Zr2TiIn [P4/mmm], neutral Ti vacancy, 32-atom cell, from the pure elements | r2SCAN | defect formation energy 1.6 eV